DFT results

Formula & Symmetry & Case & Theory & Remark & Result & observed \\
\hline
CuZnP$_2$O$_7$ & C2, no. 5 & - & LDA & doubtful & largest atomic spin magnetic moment 0.000 μB & - \\
Co2AgAl4 & R-3m & - & PBEsol+SOC & - & total magnetic moment per atom 0.16 μB/atom & - \\
Ta$_3$W$_3$C$_2$N$_4$ & P3m1, no. 156 & Cl$_{\mathrm{N}}$ (site 3 of 4), 1/16 substitution & TM & - & N(E) within ~0.4 eV of E$_F$ 0.241 states/eV per atom & - \\
Li$_{12}$BiSb$_3$ & Imm2, no. 44 & - & r2SCAN & - & V/N 20.0 Å3/atom & - \\
Ti$_4$TaAl$_2$C$_3$ & R3m, no. 160 & B$_{\mathrm{C}}$ (site 3 of 3), 1/12 substitution & PBEsol & - & N(E) within ~0.4 eV of E$_F$ 0.360 states/eV per atom & - \\
In$_2$CS & P-4m2, no. 115 & - & HSE06 & - & computed band gap 1.19 eV & - \\
Ag$_2$HgGeSe$_2$Te$_2$ & C2, no. 5 & Cd$_{\mathrm{Hg}}$, 1/4 substitution & r2SCAN0 & - & computed widest band gap in the vicinity of the Fermi level 1.385 eV; computed HOMO-LUMO energy gap ΔE$_{HL}$ 1.385 eV & - \\
Hf$_3$Zr$_3$TiN$_7$ & I4mm, no. 107 & P$_{\mathrm{N}}$ (site 5 of 7), 7.14% P-doped & HSE06 & - & N(E) within ~0.4 eV of E$_F$ 0.299 states/eV per atom & - \\
Ti$_2$InN & R3m, no. 160 & - & r2SCAN & - & computed band gap 0.00 eV & Ti2InN (Cr2AlC type, P63/mmc): band gap = 0 eV (a metal, no gap) \\
YInI$_6$ & - & V$_{\mathrm{Y}}$ (q = 0) in a sheet, cell size N$_{atoms}$ = 32 & PBEsol & - & EA 5.65 eV & - \\
B2C8CuN8 & - & P_N center (site 1 of 3) in a sheet, on 1 of 8 sublattice sites & HSE06 & - & computed widest band gap in the vicinity of the Fermi level 3.597 eV; computed HOMO-LUMO energy gap ΔE$_{HL}$ 3.597 eV; M$_{tot}$ per cell 1 μB; largest atomic spin magnetic moment 0.814 μB & - \\
ordered Mg$_{0.25}$Hg$_{0.125}$Zn$_{0.625}$S & P3m1, no. 156 & V$_{\mathrm{S}}$ (q = 0) (site 8 of 8), 64-atom supercell, referenced to the pure elements & HSE06 & doubtful: it includes the strain energy of another functional's geometry & ΔE$_f$ 4.03 eV & - \\
Ca$_2$LaAg$_2$Ge$_2$ & - & (11-20)-oriented film, ≈11-Å-thick layer, indices in the ordered crystal's lattice basis & PBEsol & - & workfunction 3.32 eV & - \\
HfTaAg & P4/nmm & - & MS-PBEl & doubtful: it includes the strain energy of another functional's geometry & formation enthalpy -0.08 eV per atom & - \\
Ti$_3$Si$_5$C$_8$ & Pm, no. 6 & P$_{\mathrm{C}}$ (site 3 of 8), 1/16 substitution & r2SCAN+rVV10 & - & M$_{tot}$ per cell 1 μB; largest atomic spin magnetic moment 0.207 μB & - \\
Cu$_6$MnWSe$_8$ & P-4m2, no. 115 & P$_{\mathrm{Se}}$ (next to 3 Cu and 1 Mn), 1/16 substitution & r2SCAN & - & computed HOMO-LUMO energy gap ΔE$_{HL}$ 0.000 eV & - \\
L12 ZrRh$_3$ & - & Hf$_{\mathrm{Zr}}$, 1/8 substitution & r2SCAN+D3(BJ)+SOC & - & ΔE$_{sub}$ -0.17 eV & - \\
MnFe7 & I4/mmm & (100) surface, 5.9 Å film & r2SCAN & - & computed band gap 0.00 eV & - \\
B$_4$P$_2$AsSb & Cm, no. 8 & - & PBEsol & - & formation enthalpy -0.07 eV per atom & - \\
ZrS$_2$Br$_2$ & P-1, no. 2 & 2D sheet, 4-layer & r2SCAN+D3(BJ) & - & cleavage energy 0.24 J m-2 & - \\
Na$_3$Sr$_2$CaSb$_2$Bi (010) & Amm2, no. 38 & film thickness 7.0 Å & HSE06 & - & ionization energy 3.10 eV & - \\
AgAsO$_3$ & C2/m, no. 12 & - & HSE06 & doubtful: it includes the strain energy of another functional's geometry & formation enthalpy -0.89 eV per atom & - \\
PtPdV6Si3Ge & Pm & - & PET-OMat-S (machine-learned potential) & - & V/N 13.8 Å3/atom & - \\
Hf$_2$TiS$_5$Se & - & Sb$_{\mathrm{Hf}}$ (next to 6 S) in a sheet, 25% Sb-doped & PBEsol & doubtful & M$_{tot}$ per cell 0.297 μB; largest atomic spin magnetic moment 0.044 μB & - \\
InGa$_6$Sb$_7$ & P1, no. 1 & Sb$_{\mathrm{i}}$ (q = 0), 28-atom supercell, referenced to the pure elements & HSE06 & doubtful: it includes the strain energy of another functional's geometry & ΔE$_f$ 3.64 eV & - \\
TaNb$_6$ & I4/mmm, no. 139 & - & HSE06 & - & N(E) within ~0.2 eV of E$_F$ 1.253 states/eV per atom & - \\
MgCuInTe$_3$ (010) & Cm, no. 8 & film thickness 4.4 Å & HSE06 & - & surface energy 0.25 J m-2 & - \\
CuC$_4$N$_2$H$_4$Cl$_2$ & - & 2D sheet & SCAN+rVV10 & - & largest atomic spin magnetic moment 0.605 μB & - \\
Zn$_3$S$_2$Te & P3m1, no. 156 & - & r2SCAN & - & V/N 22.4 Å3/atom & - \\
In$_2$SbBi & I-42d, no. 122 & In$_{\mathrm{Bi}}$ (q = 0), 32-atom supercell, referenced to the pure elements & HSE06 & doubtful: it includes the strain energy of another functional's geometry & ΔE$_f$ 1.32 eV & - \\
Nb$_2$C & P-3m1, no. 164 & - & AM05 & - & N(E) within ~0.4 eV of E$_F$ 0.508 states/eV per atom & - \\
RuCuAl$_4$ & P4/mmm, no. 123 & Ru$_{\mathrm{Al}}$ (q = 0), cell size N$_{atoms}$ = 24 & r2SCAN & - & N(E) within ~0.4 eV of E$_F$ 0.471 states/eV per atom & - \\